Computed values

When the (112̄0) surface of BaPt₂In (P6₃/mmc, hexagonal) (11.6 Å thick) is calculated with optPBE-vdW (remark: doubtful), the DOS within ~0.2 eV of EF is 0.529 states/eV per atom.
We ran DFT-PBEsol on the (001) surface of Ca₃MgIn (Cmcm, orthorhombic) (8.2 Å thick) and found that its DOS within ~0.2 eV of EF is 0.771 states/eV per atom.
We ran DFT-PBEsol on the (101) surface of MgPd5Al4 (P4/mmm) (8.9 Å film) and found that its DOS within ~0.2 eV of EF is 0.404 states/eV per atom.
We ran EV93 on the (112̄0) surface of TiVMo₂N₄ (P3m1, trigonal) (5.6 Å thick) and found that its DOS within ~0.2 eV of EF is 0.668 states/eV per atom.
We ran HSE12 on the (110) surface of Ti3Ru2 (P4/mmm) (8.6 Å film) and found that its DOS within ~0.2 eV of EF is 0.453 states/eV per atom.
When Au₃Ag₄In₂ (C2/m, monoclinic) is calculated with DFT (LDA), the DOS within ~0.2 eV of EF is 0.299 states/eV per atom.
We ran DFT-HSE06 on the (100) surface of C49 ZrSi₂ (3.7 Å thick) (remark: doubtful) and found that its DOS within ~0.2 eV of EF is 0.528 states/eV per atom.
When the (001) surface of CoNi₂Sn₄ (C2/m, monoclinic) (10.0 Å thick) is calculated with HSEsol+SOC, the DOS within ~0.2 eV of EF is 0.333 states/eV per atom.
We ran DFT-r2SCAN on the (001) surface of Fe₃Pt₂Pd (P2/m, monoclinic) (6.5 Å thick) and found that its DOS within ~0.2 eV of EF is 0.757 states/eV per atom, its spin polarisation of the electronic states near the Fermi level is -60.22 % and its maximum local spin moment is 3.259 Bohr magnetons.
When a (100) film of Ba2PtPd (about 11 Å thick (on the ordered crystal's own axes), with Au for the outermost Pd) is calculated with MS0, the DOS within ~0.2 eV of EF is 0.410 states/eV per atom.
When Hf₂AlB₆ (P6/mmm, hexagonal) is calculated with optB88-vdW, the DOS within ~0.2 eV of EF is 0.141 states/eV per atom.
We ran HSEsol on the (100) surface of AgAl (C2/m, monoclinic) (12.2 Å thick) and found that its DOS within ~0.2 eV of EF is 0.312 states/eV per atom.